DFT results

With rMS-RPBEl, we obtain for a W substitutional on Mo (WMo) in Cr3Si-type Mo$_{3}$Pt (substituted fraction x = 1/24) (remark: doubtful: it includes the strain energy of another functional's geometry) a substitution energy of 0.12 eV. With r2SCAN+SOC, we obtain for As substituting for Se (site 2 of 3) in Tl2GeSe3 [P-1] (1 in 18) (remark: doubtful: it includes the strain energy of another functional's geometry) a substitution energy of 1.87 eV. With PBEsol+D3(BJ), we obtain for a Lu substitutional on Sr (LuSr) in LiSrP [P-6m2, no. 187] (substituted fraction x = 1/8) (remark: doubtful: it includes the strain energy of another functional's geometry) a substitution energy of 0.59 eV. Calculations on a Na substitutional on In (NaIn) in rock-salt InAs (substituted fraction x = 1/16) with r2SCAN (remark: doubtful) yield a substitution energy of -0.17 eV. Calculations on a Cd substitutional on In (CdIn) (next to 2 P and 2 Sb) in ordered In$_{0.4}$Ga$_{0.6}$P$_{0.4}$Sb$_{0.6}$ [Cm, no. 8] (substituted fraction x = 1/6) with PET-MAD-S 1.6 (machine-learned potential) yield a substitution energy of 0.29 eV. Calculations on Pb substituting for In (site 6 of 6) in In6Te2Se3S [P3m1] (1 in 18) with MACE-MPA-0+D3(BJ) (machine-learned potential) yield a substitution energy of 0.69 eV. With HSE06, we obtain for a Mg substitutional on Cd (MgCd) in ordered Cd$_{0.25}$Zn$_{0.75}$O [Pmn2$_{1}$, no. 31] (substituted fraction x = 1/4) a substitution energy of -3.34 eV. With HSE06, we obtain for a Mg substitutional on Cu (MgCu) in KCuH$_{2}$ [I-42d, no. 122] (substituted fraction x = 1/8) (remark: doubtful: it includes the strain energy of another functional's geometry) a substitution energy of 1.67 eV. With r2SCAN, we obtain for a Pt substitutional on Ni (PtNi) in Mg$_{5}$Ni [P-62m, no. 189] (substituted fraction x = 1/6) a substitution energy of -2.22 eV. With MACE-MPA-0 (machine-learned potential), we obtain for a Mn substitutional on Cu (MnCu) (site 1 of 2) in ordered CuIn$_{0.5}$Al$_{0.5}$S$_{1.5}$Se$_{0.5}$ [P1, no. 1] (substituted fraction x = 1/8) a substitution energy of 0.03 eV. Calculations on a Si substitutional on Al (SiAl) in ScInAlN$_{3}$ [P2/m, no. 10] (substituted fraction x = 1/4) with PBEsol yield a substitution energy of 1.92 eV. With r2SCAN-L, we obtain for a Nb substitutional on Ti (NbTi) (8-fold site) in hexagonal Ti$_{5}$Si$_{3}$ (substituted fraction x = 1/20) (remark: doubtful: it includes the strain energy of another functional's geometry) a substitution energy of 0.25 eV. With vdW-DF-cx, we obtain for a substitutional W dopant (WAu) in fcc Au (substituted fraction x = 1/27) (remark: doubtful: it includes the strain energy of another functional's geometry) a substitution energy of 2.43 eV. Calculations on a Bi substitutional on Se (BiSe) (4-fold site) in CsYZnSe$_{3}$ [Cmcm, no. 63] (substituted fraction x = 1/18) with PBEsol (remark: doubtful) yield a substitution energy of 3.07 eV. Calculations on a W substitutional on Ti (WTi) (14-fold site) in ordered TiNiCuIn$_{0.5}$Al$_{0.5}$ [P-4m2, no. 115] (substituted fraction x = 1/8) with BEEF-vdW (remark: doubtful: it includes the strain energy of another functional's geometry) yield a substitution energy of 1.92 eV. Calculations on an Al substitutional on Nb (AlNb) in KNbO$_{3}$ [Pm, no. 6] (substituted fraction x = 1/8) with PET-OMat-S+D3(BJ) (machine-learned potential) yield a substitution energy of 3.64 eV. Calculations on an Ag substitutional on Ru (AgRu) (14-fold site) in Ru$_{6}$GeSi$_{5}$ [Pmmm, no. 47] (substituted fraction x = 1/12) with r2SCAN yield a substitution energy of 3.73 eV. Calculations on a Bi substitutional on Te (BiTe) (next to 3 Ga) in a sheet of In$_{2}$Ga$_{4}$Te$_{3}$S$_{3}$ (substituted fraction x = 1/9) with PET-MAD-S 1.6 (machine-learned potential) yield a substitution energy of 1.08 eV. Calculations on P substituting for S (site 2 of 6) in a sheet of W4MoS6Te4 (1 in 18) with PBEsol yield a substitution energy of 1.92 eV. Calculations on a Cd_Sn center (8-fold site) in hexagonal Sn₄Ga₂Mn₆Y [P6/mmm, No. 191] (substitution level 1/12) with r2SCAN (remark: doubtful: it includes the strain energy of another functional's geometry) yield a substitution energy of 0.73 eV. With PBEsol, we obtain for an Ag substitutional on Pd (AgPd) (11-fold site) in BaPd$_{4}$B [Pnma, no. 62] (substituted fraction x = 1/16) a substitution energy of 0.55 eV. Calculations on W substituting for V in NbVS5 [P21/m] (1 in 4) with r2SCAN (remark: doubtful: it includes the strain energy of another functional's geometry) yield a substitution energy of 0.41 eV. Calculations on a Zr substitutional on Ta (ZrTa) (8-fold site) in TaMo [I4/mmm, no. 139] (substituted fraction x = 1/16) with r2SCAN+SOC (remark: doubtful: it includes the strain energy of another functional's geometry) yield a substitution energy of 0.69 eV. Calculations on Ge substituting for As in In4AlP3As2 [Cm] (1 in 6) with r2SCAN+SOC (remark: doubtful) yield a substitution energy of 1.71 eV. Calculations on a Si substitutional on Al (SiAl) in A15 Mo$_{3}$Al [Pm-3n, no. 223] (substituted fraction x = 1/8) with PBEsol yield a substitution energy of -0.53 eV. With r2SCAN+D3(BJ), we obtain for Se substituting for N (site 2 of 3) in α-P3N5 [C2/c] (1 in 20) a substitution energy of 4.98 eV. With PBEsol, we obtain for a Ni substitutional on Ru (NiRu) in Ru$_{2}$CoAl$_{3}$ [P-3m1, no. 164] (substituted fraction x = 1/12) a substitution energy of -0.38 eV. With LDA, we obtain for a Sb substitutional on Nb (SbNb) (3-fold site) in hexagonal perovskite Ba$_{5}$Nb$_{4}$O$_{15}$ (substituted fraction x = 1/4) (remark: doubtful: it includes the strain energy of another functional's geometry) a substitution energy of 5.55 eV. Calculations on a Si substitutional on Ga (SiGa) (next to 4 Sb) in ordered GaP$_{0.2}$Sb$_{0.8}$ [I-4, no. 82] (substituted fraction x = 1/20) with r2SCAN (remark: doubtful) yield a substitution energy of 1.34 eV. Calculations on an In substitutional on Ca (InCa) in infinite-layer CaCuO$_{2}$ (substituted fraction x = 1/8) with PET-OMAD-S (machine-learned potential) yield a substitution energy of 3.52 eV. Calculations on a N substitutional on O (NO) in BaH$_{4}$O$_{2}$Br$_{2}$ [C2/c, no. 15] (substituted fraction x = 1/16) with PBEsol yield a substitution energy of 4.51 eV. Calculations on a Ta substitutional on Sc (TaSc) (site 1 of 2) in Sc$_{6}$SnSe$_{5}$ [C2/m, no. 12] (substituted fraction x = 1/24) with PET-OMat-S (machine-learned potential) yield a substitution energy of 3.40 eV.